DFT results

SbSiTe3 [R-3], (10-14) surface, ending in Te over Te, Sb and Si / r²SCAN+rVV10 / outward displacement of the outermost Te atoms relative to the slab centre -0.03 Å
ScMgAu2Zn2 [P-3m1], (0001) face, terminated by half a plane of Mg over AuZn / r²SCAN / outward displacement of the outermost Mg atoms relative to the slab centre -0.23 Å
L12 MgAg3, (110) face, terminated by half a plane of Ag over MgAg / r²SCAN / outward displacement of the outermost Ag atoms relative to the slab centre -0.22 Å
CoGa4 [Im-3m], (100) surface, ending in half a plane of Co over 4 Ga / r²SCAN / outward displacement of the outermost Co atoms relative to the slab centre -0.44 Å
Y3HfAs4 [Cmmm], (201) face, terminated by Y3HfAs4 over Y3HfAs4 / r²SCAN / outward displacement of the outermost As atoms relative to the slab centre 0.09 Å / outward displacement of the outermost Y atoms relative to the slab centre -0.09 Å / outward displacement of the outermost Hf atoms relative to the slab centre -0.28 Å
Bi2Ge2O7 [C2/m], (001) face, terminated by half a plane of Bi over 3 O / r²SCAN / outward displacement of the outermost Bi atoms relative to the slab centre -0.29 Å
CaVO2 [R-3m], (10-14) face, terminated by CaVO2 over CaVO2 / r²SCAN+U / outward displacement of the outermost O atoms relative to the slab centre -0.02 Å / outward displacement of the outermost V atoms relative to the slab centre -0.12 Å / outward displacement of the outermost Ca atoms relative to the slab centre 0.06 Å
CaAl2Si2-type BaMg2As2, (10-10) face, terminated by half a plane of Ba over MgAs / r²SCAN+rVV10 / outward displacement of the outermost Ba atoms relative to the slab centre -0.09 Å
BaCa2Te3 [P-3m1], (10-10) face, terminated by Ca (out of CaTe) over Te (out of CaTe) and BaTe / r²SCAN+rVV10 / outward displacement of the outermost Ca atoms relative to the slab centre -0.76 Å
Ga2SbP [I-42d], (101) face, terminated by half a plane of Ga over Sb / r²SCAN / outward displacement of the outermost Ga atoms relative to the slab centre -0.72 Å
FeMoN2 [P6_3/mmc], (10-10) face, terminated by N over FeMo / r²SCAN / outward displacement of the outermost N atoms relative to the slab centre -0.21 Å
Ba2ZnWO6 [Fm-3m], (111) surface, ending in half a plane of Zn over BaO3 / r²SCAN / outward displacement of the outermost Zn atoms relative to the slab centre -0.62 Å
Ho3Al2 [P4_2/mnm], (100) face, terminated by half a plane of Ho over 2 Al / r²SCAN / outward displacement of the outermost Ho atoms relative to the slab centre -0.28 Å
Gd2Cu2In [P4/mbm], (100) face, terminated by Gd over Cu / r²SCAN / outward displacement of the outermost Gd atoms relative to the slab centre -0.12 Å
BiSnBS4 [P2_1], (100) face, terminated by half a plane of S over B / r²SCAN+rVV10 / outward displacement of the outermost S atoms relative to the slab centre 0.03 Å
anti-Th3P4-type Y4Sb3, (110) face, terminated by half a plane of Y over Sb / r²SCAN+rVV10 / outward displacement of the outermost Y atoms relative to the slab centre -0.33 Å
Ca5As4P4 [C2/m], (110) face, terminated by P over As / r²SCAN / outward displacement of the outermost P atoms relative to the slab centre -0.60 Å
Sb2Se3 [P2_1/m], (100) face, terminated by Se over SbSe / r²SCAN+rVV10 / outward displacement of the outermost Se atoms relative to the slab centre 0.49 Å
BaRuZn2Ga [P4/mmm], (110) face, terminated by half a plane of Zn over BaRuGa / r²SCAN / outward displacement of the outermost Zn atoms relative to the slab centre -0.51 Å
BaAgP [P6_3/mmc], (10-11) face, terminated by half a plane of Ba over Ag / r²SCAN+rVV10 / outward displacement of the outermost Ba atoms relative to the slab centre -0.31 Å
Ti4NiC2 [Cmcm], (130) face, terminated by TiNi over 2 Ti / r²SCAN / outward displacement of the outermost Ti atoms relative to the slab centre -0.12 Å / outward displacement of the outermost Ni atoms relative to the slab centre -0.17 Å
Li2GeO3 [Cmc2_1], (100) face, terminated by Li over O / r²SCAN / outward displacement of the outermost Li atoms relative to the slab centre -0.13 Å
CeRu2Si2 [I4/mmm], (103) face, terminated by Ru over Si / r²SCAN / outward displacement of the outermost Ru atoms relative to the slab centre -0.16 Å
half-Heusler TaCoSn, (110) face, terminated by TaCoSn over TaCoSn / r²SCAN / outward displacement of the outermost Ta atoms relative to the slab centre -0.16 Å / outward displacement of the outermost Co atoms relative to the slab centre -0.14 Å / outward displacement of the outermost Sn atoms relative to the slab centre 0.23 Å
Zr8CN2 [C2/m], (110) face, terminated by half a plane of C over Zr / r²SCAN / outward displacement of the outermost C atoms relative to the slab centre -2.11 Å
Ba3In2O5F2 [I4/mmm], (105) face, terminated by half a plane of BaIn2O2 over Ba / r²SCAN / outward displacement of the outermost In atoms relative to the slab centre -0.12 Å / outward displacement of the outermost Ba atoms relative to the slab centre -0.46 Å / outward displacement of the outermost O atoms relative to the slab centre 0.22 Å
WAlB MAB phase, (100) face, terminated by WAlB over WAlB / r²SCAN / outward displacement of the outermost B atoms relative to the slab centre -0.07 Å / outward displacement of the outermost W atoms relative to the slab centre -0.16 Å / outward displacement of the outermost Al atoms relative to the slab centre 0.19 Å
Mn8N [I4/mmm], (101) face, terminated by half a plane of N over 3 Mn / r²SCAN / outward displacement of the outermost N atoms relative to the slab centre -1.03 Å
Au2Al [Pnnm], (010) surface, ending in Au over Al / r²SCAN / outward displacement of the outermost Au atoms relative to the slab centre -0.19 Å
RhCuGa2 [Cmme], (001) face, terminated by half a plane of Ga over Rh / r²SCAN / outward displacement of the outermost Ga atoms relative to the slab centre -0.24 Å
BaNi2(AsO4)2 [R-3], (0001) surface, ending in half a plane of Ba over O / r²SCAN+U / outward displacement of the outermost Ba atoms relative to the slab centre -0.48 Å
Mg3ZnSe4 [P-43m], (100) face, terminated by half a plane of Mg over 2 Se / r²SCAN+rVV10 / outward displacement of the outermost Mg atoms relative to the slab centre -1.33 Å